First-principles data

Q: What does r²SCAN give for the (101) surface of CrCoSi [Pnma]?
A: The surface formation energy is 2.3 J m⁻².

Q: What does r²SCAN give for Ni2Si(213) surface [I4/mmm, #139] (non-spin-polarized)?
A: The surface formation energy is 1.7 J m⁻².